{"compound": "bare CoSi2(111), ending in a Si-Co-Si trilayer", "system": "C atom (in C2H5Zn; bonded to 3 H and C) of reacted ZnEt2 (split into C2H5Zn (on Co and Si) and C2H5 (on Si)), coverage 0.91 per nm²", "method": "r2SCAN ΔSCF on r2SCAN+rVV10 geometries", "remark": "its lab check passed, but had no case like this; other products may be lower", "E_B(C 1s) (E_F = 0, calibrated to one experimental line) [eV]": 283.69}